DFT results

Task: estimate the transition-state theory on ωB97M-V//r2SCAN+rVV10 result for the reaction O-[C4H12NSi]* + MoCp2H2 → O-MoH(C5H5)2* + [C4H12NSi]H (MoCp2H2 = bis(cyclopentadienyl)dihydridomolybdenum) at a full inhibitor layer of bis(dimethylamino)dimethylsilane (bound by SiMe2(NMe2)2 + H* → SiC4H12N* + C2H7N; 2.1 per nm²) on amorphous SiO₂ with 4.1 OH per 100 Å² of surface (1.45 nm² slab cell, gas phase at 10 Pa) (remark: not checked against measurements; from a constrained structure, not a true saddle; one patch of a glass that a learned potential made; the slab has a lower form; with estimated vibrations).
Answer: log10 of the rate constant of the reaction from the adsorbed state in s⁻¹ (250 °C) -25.1